First-principles data

amorphous In-Ga oxide (In:Ga = 2:1), In atom (bonded to 6 O; 3.51 Å from the defect) at an O vacancy holding one H (charge +1; as H on metal; the missing O was bonded to 4 In; nearest metals In at 2.0 Å, In at 2.2 Å, In at 2.3 Å, In at 2.6 Å and In at 3.6 Å) by HSE06 on r²SCAN geometries (remark: such values missed their lab check, which had only other elements; a learned potential made the glass) => ¹¹⁵In quadrupole coupling C_Q (eQV_zz/h) -132 MHz
amorphous oxide of In and Zn in the atomic ratio 2:1, In atom (bonded to 5 O at 2.05 to 2.23 Å), defect-free quenched configuration #7 by LAK on r²SCAN geometries (remark: such values missed their lab check, which had only other elements; a learned potential made the glass) => ¹¹⁵In quadrupole coupling C_Q (eQV_zz/h) -151 MHz
amorphous In-Zn oxide (In:Zn = 5:1), In atom (bonded to 6 O at 2.09 to 2.33 Å), defect-free, quenched sample 6 by r²SCAN with semicore states (remark: such values missed their lab check, which had only other elements; a learned potential made the glass; the sign means little, as η is near 1) => ¹¹⁵In quadrupole coupling C_Q (eQV_zz/h) 202 MHz
amorphous InGaZnO_x (In/Ga/Zn molar ratio 3/2/1), In atom (bonded to 5 O; 3.00 Å from the defect) at interstitial H (charge -1; as H on metal; nearest metals Ga at 1.6 Å, Ga at 2.9 Å, In at 3.0 Å, Zn at 3.5 Å and Ga at 3.5 Å) by DFT (r2SCAN) (remark: such values missed their lab check, which had only other elements; a learned potential made the glass; usually not the lowest form at this charge; the sign means little, as η is near 1) => ¹¹⁵In quadrupole coupling C_Q (eQV_zz/h) -209 MHz, asymmetry parameter η of the electric field gradient tensor 0.95